First-principles data

## Ga1 In1 Se3 in P6₃/mmc
vdW-DF3-opt2 results
single-crystal elastic constant C44: 24.92 GPa
Poisson's ratio (Hill): 0.380